Calculated properties

Calculations on the reaction MoCl5 → MoCl4* + Cl* on amorphous WO3 with 4.1 × 10¹⁴ OH/cm² (model of W native oxide) (slab cell with a surface area of 1.46 nm²) with rev-vdW-DF2//r2SCAN+rVV10 (remark: not checked against measurements; one patch of a glass that a learned potential made) yield an energy change of reaction from isolated reactants to adsorbed products of -0.87 eV.